With r2SCAN ΔSCF on r2SCAN+rVV10 geometries, we obtain for a surface Ti atom (bonded to 8 Si, and to N of the adsorbate; 0.1 Å above the adsorbate-free surface's top heavy atom; one of 2 alike) beside reacted TiCp(NMe2)3 (split into C6H18N3Ti (on Si and Ti) and C5H5 (on Ti)) on bare, unpassivated (001) surface of the C54 polymorph of TiSi2 (θ = 0.64 nm⁻²) (remark: its lab check passed, but had no case like this; the thin slab distorts; the surface is metastable, as it has a lower form; its calibration, in a metal, may not carry over; other products may be lower) an E_B(Ti 2p3/2) (E_F = 0, calibrated to one experimental line) of 454.10 eV.